| Crystal | Space group | System | Theory | Remark | WF [eV] |
|---|---|---|---|---|---|
| (100)-oriented AgBiOTe surface | P4/nmm, No. 129 | film thickness 6.1 Å | GGA-PBEsol | doubtful | 3.73 |
| (010)-oriented MnFe$_3$ surface | Cmmm, No. 65 | film thickness 6.0 Å | GGA-PBE | doubtful | 4.81 |
| (010)-oriented Hf$_2$TiCN$_2$ surface | Imm2, No. 44 | film thickness 11.3 Å | r²SCAN | - | 2.59 |
| Hf3Ge2 | P4/mbm | (100) surface, 10.6 Å film | GGA-PBE | - | 3.94 |
| (11-20)-oriented ordered Hf$_{0.5}$Zr$_{0.5}$N surface | P-6m2, No. 187 | film thickness 7.9 Å | GGA-PBEsol | - | 3.87 |
| Hf$_3$S$_4$Se$_2$ | - | neutral sulfur vacancy (site 2 of 2) in a sheet, supercell of 27 atoms | GGA-PBE | doubtful: the k-mesh, or the interpolation on it, may be too coarse | 4.86 |
| Ti2CSn MAX phase | P63/mmc | (11-20) surface, 7.9 Å film | GGA-PBE | - | 3.70 |
| PdNiSi4 | R-3m | (11-20) surface, 5.9 Å film | r²SCAN | - | 5.07 |